With DFT (r2SCAN), we obtain for an O atom (bonded to 1 In and 3 Zn; 2.94 Å from the defect) at an O vacancy holding one H (charge +1; as H on metal; the missing O was bonded to 3 In and 1 Zn; nearest metals Zn at 2.1 Å, In at 2.1 Å, In at 2.6 Å, In at 3.1 Å and In at 3.2 Å) in amorphous In-Zn oxide (In:Zn = 1:2) (remark: not checked against measurements; a learned potential made the glass; without the cell's charged background, about 0.2 eV higher per unit of positive charge; with the core hole its sign may differ) an O 1s binding energy shift in the initial-state approximation, relative to the O mean in the pristine film of -0.03 eV and an O 1s binding energy shift in the initial-state approximation, relative to the same atom without the defect of 0.05 eV.
With DFT (r2SCAN), we obtain for an O atom (bonded to 2 In and 1 Zn; 3.49 Å from the defect) at an O vacancy holding one H (charge -1; as H on metal; the missing O was bonded to 1 In, 1 Ga and 2 Zn; nearest metals In at 1.7 Å, In at 2.1 Å, Zn at 2.2 Å, Ga at 2.7 Å and Zn at 3.2 Å) in amorphous In-Ga-Zn-O (In:Ga:Zn = 1:1:2) (remark: not checked against measurements; a learned potential made the glass; metals trap two of the electrons, and in HSE06 such forms are almost never as stable as charge +1; includes a lasting rearrangement of the glass; without the cell's charged background, about 0.2 eV higher per unit of positive charge; with the core hole its sign may differ) an O 1s binding energy shift in the initial-state approximation, relative to the O mean in the pristine film of -0.17 eV and an O 1s binding energy shift in the initial-state approximation, relative to the same atom without the defect of -0.23 eV.
With DFT (r2SCAN), we obtain for an O atom (bonded to 2 In, 1 Ga and 1 Zn; to 1 In, 1 Ga and 1 Zn without the defect; 3.57 Å from the defect) at an O vacancy holding one H (charge -1; as H on metal; the missing O was bonded to 2 In and 2 Zn; nearest metals Zn at 1.5 Å, Zn at 2.1 Å, In at 2.5 Å, In at 2.5 Å and In at 2.9 Å) in amorphous In-Ga-Zn oxide (In:Ga:Zn = 2:1:1) (remark: not checked against measurements; a learned potential made the glass; it may ionize in a larger cell; metals trap two of the electrons, and in HSE06 such forms are almost never as stable as charge +1; includes a lasting rearrangement of the glass; without the cell's charged background, about 0.2 eV higher per unit of positive charge; with the core hole its sign may differ) an O 1s binding energy shift in the initial-state approximation, relative to the O mean in the pristine film of 0.37 eV and an O 1s binding energy shift in the initial-state approximation, relative to the same atom without the defect of 0.43 eV.
Calculations on an O atom (bonded to 1 In, 1 Ga and 1 Zn; 3.44 Å from the defect) at interstitial H (charge +1; as a hydroxyl; nearest metals Ga at 2.5 Å, Zn at 2.6 Å, Zn at 2.6 Å, Zn at 2.7 Å and Zn at 2.7 Å) in amorphous In-Ga-Zn-O (In:Ga:Zn = 1:3:2) with DFT (r2SCAN) (remark: not checked against measurements; a learned potential made the glass; without the cell's charged background, about 0.2 eV higher per unit of positive charge; with the core hole its sign may differ) yield an O 1s binding energy shift in the initial-state approximation, relative to the O mean in the pristine film of -0.54 eV and an O 1s binding energy shift in the initial-state approximation, relative to the same atom without the defect of 0.30 eV.
Calculations on an O atom (bonded to 2 In, 1 Ga and 1 Zn; 2.52 Å from the defect) at an O vacancy holding two H (charge +2; as one H on metal and a hydroxyl; the missing O was bonded to 2 In, 1 Ga and 1 Zn; nearest metals In at 2.0 Å, In at 2.2 Å, Ga at 2.2 Å, Zn at 2.9 Å and Ga at 3.4 Å) in amorphous In-Ga-Zn-O (In:Ga:Zn = 3:1:2) with DFT (r2SCAN) (remark: not checked against measurements; a learned potential made the glass; without the cell's charged background, about 0.2 eV higher per unit of positive charge; with the core hole its sign may differ) yield an O 1s binding energy shift in the initial-state approximation, relative to the O mean in the pristine film of 0.66 eV and an O 1s binding energy shift in the initial-state approximation, relative to the same atom without the defect of 0.31 eV.
Calculations on an O atom (bonded to 1 In and 2 Ga; 3.76 Å from the defect) at interstitial H (charge -1; as a hydroxyl; nearest metals Zn at 2.4 Å, Zn at 2.4 Å, Ga at 2.6 Å, In at 2.9 Å and In at 3.5 Å) in underdense amorphous InGaZnO$_4$ of density 5.24 g/cm³ with DFT (r2SCAN) (remark: not checked against measurements; a learned potential made the glass; it may ionize in a larger cell; metals trap two of the electrons, and in HSE06 such forms are almost never as stable as charge +1; without the cell's charged background, about 0.2 eV higher per unit of positive charge; with the core hole its sign may differ) yield an O 1s binding energy shift in the initial-state approximation, relative to the O mean in the pristine film of 0.23 eV and an O 1s binding energy shift in the initial-state approximation, relative to the same atom without the defect of -0.01 eV.
With DFT (r2SCAN), we obtain for an O atom (bonded to 3 In; 3.37 Å from the defect) at an O vacancy holding two H (charge +2; as one H on metal and a hydroxyl; the missing O was bonded to 2 In and 1 Ga; nearest metals Ga at 1.9 Å, In at 2.3 Å, In at 2.3 Å, Ga at 3.6 Å and In at 3.7 Å) in indium gallium oxide (amorphous, 1 In per 1 Ga) (remark: not checked against measurements; a learned potential made the glass; without the cell's charged background, about 0.2 eV higher per unit of positive charge; with the core hole its sign may differ) an O 1s binding energy shift in the initial-state approximation, relative to the O mean in the pristine film of 0.31 eV and an O 1s binding energy shift in the initial-state approximation, relative to the same atom without the defect of 0.28 eV.
With DFT (r2SCAN), we obtain for an O atom (bonded to 2 Ga and 1 Zn; 2.62 Å from the defect) at an O vacancy (charge 0; the missing O was bonded to 3 Ga; nearest metals Ga at 1.6 Å, Ga at 1.7 Å, Ga at 2.4 Å, Ga at 2.8 Å and Zn at 3.1 Å) in gallium zinc oxide (amorphous, 2 Ga per 1 Zn) (remark: not checked against measurements; a learned potential made the glass; includes a lasting rearrangement of the glass; with the core hole its sign may differ) an O 1s binding energy shift in the initial-state approximation, relative to the O mean in the pristine film of 0.22 eV and an O 1s binding energy shift in the initial-state approximation, relative to the same atom without the defect of 0.26 eV.
Calculations on an O atom (bonded to 2 Ga and 2 Zn; 3.57 Å from the defect) at interstitial H (charge +1; as a hydroxyl; nearest metals Zn at 2.4 Å, Zn at 2.4 Å, Zn at 2.5 Å, Ga at 2.6 Å and Ga at 2.7 Å) in gallium zinc oxide (amorphous, 1 Ga per 1 Zn) with DFT (r2SCAN) (remark: not checked against measurements; a learned potential made the glass; includes a lasting rearrangement of the glass; without the cell's charged background, about 0.2 eV higher per unit of positive charge; with the core hole its sign may differ) yield an O 1s binding energy shift in the initial-state approximation, relative to the O mean in the pristine film of 0.16 eV and an O 1s binding energy shift in the initial-state approximation, relative to the same atom without the defect of 0.03 eV.
With DFT (r2SCAN), we obtain for an O atom (bonded to 1 In and 2 Ga; 3.90 Å from the defect) at an O vacancy (charge +2; the missing O was bonded to 1 In and 2 Ga; nearest metals In at 1.9 Å, Ga at 2.0 Å, Ga at 2.1 Å, In at 3.3 Å and In at 3.4 Å) in amorphous In-Ga oxide (In:Ga = 1:2) (remark: not checked against measurements; a learned potential made the glass; includes a lasting rearrangement of the glass; without the cell's charged background, about 0.2 eV higher per unit of positive charge; with the core hole its sign may differ) an O 1s binding energy shift in the initial-state approximation, relative to the O mean in the pristine film of 0.27 eV and an O 1s binding energy shift in the initial-state approximation, relative to the same atom without the defect of 0.82 eV.
With DFT (r2SCAN), we obtain for an O atom (bonded to 2 In and 2 Zn; 3.20 Å from the defect) at an O vacancy holding two H (charge 0; as two H on metals; the missing O was bonded to 2 In and 2 Zn; nearest metals In at 2.2 Å, In at 2.2 Å, Zn at 2.6 Å, Zn at 3.1 Å and In at 3.7 Å) in amorphous In-Ga-Zn oxide (In:Ga:Zn = 2:1:2) (remark: not checked against measurements; a learned potential made the glass; with the core hole its sign may differ) an O 1s binding energy shift in the initial-state approximation, relative to the O mean in the pristine film of 0.35 eV and an O 1s binding energy shift in the initial-state approximation, relative to the same atom without the defect of 0.29 eV.
Calculations on an O atom (bonded to 4 In; 3.84 Å from the defect) at an O vacancy (charge +2; the missing O was bonded to 3 In; nearest metals In at 2.1 Å, In at 2.5 Å, In at 3.3 Å, In at 3.4 Å and In at 3.5 Å) in glassy In$_2$O$_3$ with DFT (r2SCAN) (remark: not checked against measurements; a learned potential made the glass; includes a lasting rearrangement of the glass; without the cell's charged background, about 0.2 eV higher per unit of positive charge; with the core hole its sign may differ) yield an O 1s binding energy shift in the initial-state approximation, relative to the O mean in the pristine film of 0.22 eV and an O 1s binding energy shift in the initial-state approximation, relative to the same atom without the defect of 0.27 eV.
Calculations on an O atom (bonded to 1 In, 1 Ga and 1 Zn; to 1 In, 1 Ga and 2 Zn without the defect; 3.69 Å from the defect) at interstitial H (charge -1; as a hydroxyl; nearest metals Zn at 2.3 Å, Zn at 2.4 Å, In at 2.7 Å, In at 2.7 Å and In at 3.1 Å) in amorphous In-Ga-Zn oxide (In:Ga:Zn = 5:1:6) with DFT (r2SCAN) (remark: not checked against measurements; a learned potential made the glass; metals trap two of the electrons, and in HSE06 such forms are almost never as stable as charge +1; includes a lasting rearrangement of the glass; without the cell's charged background, about 0.2 eV higher per unit of positive charge; with the core hole its sign may differ) yield an O 1s binding energy shift in the initial-state approximation, relative to the O mean in the pristine film of -0.20 eV and an O 1s binding energy shift in the initial-state approximation, relative to the same atom without the defect of -0.56 eV.
With DFT (r2SCAN), we obtain for an O atom (bonded to 2 In and 2 Zn; 3.16 Å from the defect) at interstitial H (charge +1; as a hydroxyl; nearest metals Zn at 2.4 Å, In at 2.7 Å, In at 2.9 Å, In at 2.9 Å and In at 2.9 Å) in amorphous In-Ga-Zn-O (In:Ga:Zn = 5:1:3) (remark: not checked against measurements; a learned potential made the glass; includes a lasting rearrangement of the glass; without the cell's charged background, about 0.2 eV higher per unit of positive charge; with the core hole its sign may differ) an O 1s binding energy shift in the initial-state approximation, relative to the O mean in the pristine film of 0.02 eV and an O 1s binding energy shift in the initial-state approximation, relative to the same atom without the defect of -0.20 eV.
Calculations on an O atom (bonded to 1 In and 2 Ga; to 2 In and 2 Ga without the defect; 3.50 Å from the defect) at interstitial H (charge +1; as a hydroxyl; nearest metals Ga at 2.4 Å, In at 2.4 Å, Ga at 2.6 Å, Ga at 2.6 Å and In at 2.8 Å) in indium gallium oxide (amorphous, 2 In per 1 Ga) with DFT (r2SCAN) (remark: not checked against measurements; a learned potential made the glass; includes a lasting rearrangement of the glass; without the cell's charged background, about 0.2 eV higher per unit of positive charge; with the core hole its sign may differ) yield an O 1s binding energy shift in the initial-state approximation, relative to the O mean in the pristine film of -0.41 eV and an O 1s binding energy shift in the initial-state approximation, relative to the same atom without the defect of -0.44 eV.
With DFT (r2SCAN), we obtain for an O atom (bonded to 3 In; 2.35 Å from the defect) at an O vacancy holding two H (charge 0; as two H on metals; the missing O was bonded to 4 In; nearest metals In at 2.2 Å, In at 2.2 Å, In at 2.2 Å, In at 2.3 Å and In at 3.7 Å) in amorphous In-Ga-Zn-O (In:Ga:Zn = 4:1:1) (remark: not checked against measurements; a learned potential made the glass; includes a lasting rearrangement of the glass; with the core hole its sign may differ) an O 1s binding energy shift in the initial-state approximation, relative to the O mean in the pristine film of -0.26 eV and an O 1s binding energy shift in the initial-state approximation, relative to the same atom without the defect of 0.20 eV.
Calculations on an O atom (bonded to 4 In; 3.51 Å from the defect) at interstitial H (charge +1; as a hydroxyl; nearest metals Zn at 2.4 Å, Zn at 2.5 Å, In at 2.6 Å, In at 2.7 Å and In at 2.9 Å) in indium zinc oxide (amorphous, 2 In per 1 Zn) with DFT (r2SCAN) (remark: not checked against measurements; a learned potential made the glass; without the cell's charged background, about 0.2 eV higher per unit of positive charge; with the core hole its sign may differ) yield an O 1s binding energy shift in the initial-state approximation, relative to the O mean in the pristine film of 0.84 eV and an O 1s binding energy shift in the initial-state approximation, relative to the same atom without the defect of 0.10 eV.
With DFT (r2SCAN), we obtain for an O atom (bonded to 1 In and 2 Ga; 1.71 Å from the defect) at interstitial H (charge +1; as a hydroxyl; nearest metals In at 2.5 Å, In at 2.7 Å, In at 2.7 Å, Ga at 2.8 Å and Ga at 2.9 Å) in amorphous In-Ga oxide (In:Ga = 3:1) (remark: not checked against measurements; a learned potential made the glass; includes a lasting rearrangement of the glass; without the cell's charged background, about 0.2 eV higher per unit of positive charge; with the core hole its sign may differ) an O 1s binding energy shift in the initial-state approximation, relative to the O mean in the pristine film of -0.01 eV and an O 1s binding energy shift in the initial-state approximation, relative to the same atom without the defect of 0.26 eV.
With DFT (r2SCAN), we obtain for an O atom (bonded to 3 Ga; 1.54 Å from the defect) at interstitial H (charge -1; as a hydroxyl; nearest metals Ga at 2.4 Å, Ga at 2.5 Å, Ga at 2.5 Å, Ga at 2.6 Å and Ga at 2.7 Å) in glassy Ga$_2$O$_3$ (remark: not checked against measurements; a learned potential made the glass; metals trap two of the electrons, and in HSE06 such forms are almost never as stable as charge +1; includes a lasting rearrangement of the glass; without the cell's charged background, about 0.2 eV higher per unit of positive charge; with the core hole its sign may differ) an O 1s binding energy shift in the initial-state approximation, relative to the O mean in the pristine film of 0.26 eV and an O 1s binding energy shift in the initial-state approximation, relative to the same atom without the defect of -0.44 eV.
With DFT (r2SCAN), we obtain for an O atom (bonded to 3 In and 1 Ga; 2.72 Å from the defect) at interstitial H (charge -1; as a hydroxyl; nearest metals In at 2.6 Å, Ga at 2.6 Å, Ga at 2.8 Å, In at 2.8 Å and In at 3.1 Å) in amorphous In-Ga-Zn-O (In:Ga:Zn = 10:1:1) (remark: not checked against measurements; a learned potential made the glass; it may ionize in a larger cell; metals trap two of the electrons, and in HSE06 such forms are almost never as stable as charge +1; includes a lasting rearrangement of the glass; without the cell's charged background, about 0.2 eV higher per unit of positive charge; with the core hole its sign may differ) an O 1s binding energy shift in the initial-state approximation, relative to the O mean in the pristine film of 0.30 eV and an O 1s binding energy shift in the initial-state approximation, relative to the same atom without the defect of 0.13 eV.
With DFT (r2SCAN), we obtain for an O atom (bonded to 2 In and 2 Zn; 2.85 Å from the defect) at interstitial H (charge +1; as a hydroxyl; nearest metals In at 2.3 Å, Zn at 2.5 Å, In at 2.6 Å, Zn at 3.0 Å and In at 3.1 Å) in amorphous In-Ga-Zn oxide (In:Ga:Zn = 2:1:3) (remark: not checked against measurements; a learned potential made the glass; without the cell's charged background, about 0.2 eV higher per unit of positive charge; with the core hole its sign may differ) an O 1s binding energy shift in the initial-state approximation, relative to the O mean in the pristine film of 0.25 eV and an O 1s binding energy shift in the initial-state approximation, relative to the same atom without the defect of 0.17 eV.
With DFT (r2SCAN), we obtain for an O atom (bonded to 1 In and 2 Ga; 3.16 Å from the defect) at an O vacancy (charge 0; the missing O was bonded to 2 In and 2 Ga; nearest metals In at 2.0 Å, In at 2.0 Å, Ga at 2.1 Å, Ga at 2.5 Å and Ga at 3.1 Å) in indium gallium oxide (amorphous, 1 In per 5 Ga) (remark: not checked against measurements; a learned potential made the glass; with the core hole its sign may differ) an O 1s binding energy shift in the initial-state approximation, relative to the O mean in the pristine film of -0.10 eV and an O 1s binding energy shift in the initial-state approximation, relative to the same atom without the defect of 0.20 eV.
With DFT (r2SCAN), we obtain for an O atom (bonded to 3 In and 1 Zn; 2.79 Å from the defect) at an O vacancy holding one H (charge -1; as H on metal; the missing O was bonded to 1 In, 1 Ga and 2 Zn; nearest metals In at 1.4 Å, In at 2.1 Å, In at 2.1 Å, Zn at 3.0 Å and Ga at 3.4 Å) in amorphous In-Ga-Zn-O (In:Ga:Zn = 4:2:3) (remark: not checked against measurements; a learned potential made the glass; metals trap two of the electrons, and in HSE06 such forms are almost never as stable as charge +1; without the cell's charged background, about 0.2 eV higher per unit of positive charge; with the core hole its sign may differ) an O 1s binding energy shift in the initial-state approximation, relative to the O mean in the pristine film of -0.26 eV and an O 1s binding energy shift in the initial-state approximation, relative to the same atom without the defect of -0.17 eV.